First-principles data

- K2S3 (space group Cmc21), (100) surface, 7.2 Å film: HSE06 hybrid DFT ionisation energy 5.20 eV
- BeHg3S4 (space group I-42m), (100) surface, 14.0 Å film: WC ionisation energy 6.26 eV
- Sc₄Ga₂O (space group I4/mmm, tetragonal), (100) surface, 4.2 Å thick film: r2SCAN meta-GGA ionisation energy 2.96 eV
- Cd₂HgO₃ (space group Imm2, orthorhombic), (010) surface, 5.4 Å thick film: HISS+SOC ionisation energy 6.57 eV
- Cs₃H₂F (space group I4/mmm, tetragonal), (100) surface, 4.3 Å thick film: HSEsol ionisation energy 3.64 eV
- BiSbSe₃ (space group Pmn2₁, orthorhombic), two-dimensional structure, 2L: SG4 ionisation energy 5.09 eV
- Ca₃Ga₂O₆ (space group I4/mmm, tetragonal), (101) surface, 3.7 Å thick film: DFT (PBEsol) ionisation energy 5.64 eV
- Sn₃ZnO₄ (space group Amm2, orthorhombic), two-dimensional structure, layer count 1: BEEF-vdW (remark: doubtful) ionisation energy 5.13 eV
- Rb2MgHF3 (space group Immm), (100) surface, 4.0 Å film: DFT (PBEsol) ionisation energy 4.44 eV
- ordered In₀.₅Ga₀.₅P₀.₅Sb₀.₅ (space group Cm, monoclinic), (010) surface, 10.6 Å thick film: HSE06 hybrid DFT ionisation energy 5.22 eV
- Ca₂HfO₄ (space group Pbam, orthorhombic), (100) surface, 5.7 Å thick film: r2SCAN meta-GGA ionisation energy 5.23 eV
- Cd₂HgSe₂Te (space group P3m1, trigonal), (112̄0) surface, 4.4 Å thick film: HSE06 hybrid DFT ionisation energy 5.96 eV